Simulation summary

rhombohedral HfNbP2 in R3m, no. 160 / DFT (PBEsol) / formation energy: -1.11 eV/atom
Sn3Pb2Si3 in P3m1 / PET-OMat-S (machine-learned potential) (remark: without LO-TO splitting) / top zone-centre optical mode: 303 cm⁻¹
monoclinic Ga2Te4S in C2/m, no. 12 / HSE06+D3(BJ) / CBM effective mass: 0.29 m_0
tetragonal HfSn3O8 in P-4m2, no. 115, [001] axis strained uniaxially by -1.5% / SevenNet-l3i5+D3(BJ) (machine-learned potential) / elastic strain energy: 1.205 meV/atom / axial stress under uniaxial loading (tensile positive): -1.838 GPa
RuAg3 in P-6m2 / SevenNet-0 (machine-learned potential) / lowest Γ-point phonon frequency excluding acoustic modes (imaginary reported as negative): 28.64 cm⁻¹
orthorhombic CaAuP in Amm2, no. 38 / HSE06 hybrid DFT / calculated VBM–CBM gap: 0.00 eV
trigonal CuAuTe2 in P3m1, no. 156 / revTPSS / density of electronic states g(E) within roughly 0.2 eV on either side of the Fermi level: 0.652 states/eV per atom / mean carrier speed at the Fermi energy: 5.737 10⁵ m/s
tetragonal Ti4Ru3Al in P4/mmm, no. 123 / r2SCAN meta-GGA / density of electronic states g(E) within roughly 0.2 eV on either side of the Fermi level: 0.616 states/eV per atom
rhombohedral ordered In0.5Al0.5Sb in R3m, no. 160, [11-20] axis strained uniaxially by -0.8% / DFT (PBEsol) / elastic strain energy: 0.425 meV/atom / axial stress under uniaxial loading (tensile positive): -0.537 GPa
β-HgS in F-43m, +3.6% shear strain between [110] and [001] / r2SCAN meta-GGA / lowest Γ-point phonon frequency excluding acoustic modes (imaginary reported as negative): 154.3 cm⁻¹
monoclinic ordered Ba0.5Sr0.5ScSe3 in Cm, no. 8 / r2SCAN meta-GGA (remark: without LO-TO splitting) / top zone-centre optical mode: 270 cm⁻¹
Sc2GaN3 in Immm, +2.4% biaxial strain in the (001) plane, other dimensions held / r2SCAN meta-GGA / elastic strain energy: 19.29 meV/atom / average of the two in-plane principal stresses (tension taken as positive): 11.59 GPa